When γ-Ca2SiO4 in Pnma, #62 is calculated with DD-RSH-CAM, the theoretical smallest vertical gap relative to the band gap Eg, both from DD-RSH-CAM is 0.13 eV. We ran DFT-HSE06 on Ga4TiO8 in C2/m and found that its theoretical band-gap energy is 4.26 eV.